{"formula": "Ta", "sg": "Im-3m", "case": "N–vacancy complex, nearest neighbors of N: 6 Ta", "xc": "DFT-r2SCAN", "shortest N-Ta distance [Å]": 2.06, "distance of N from the nearest ideal Ta site (an occupied one) [Å]": 1.58, "distance of N from the nearest vacated Ta site [Å]": 4.0}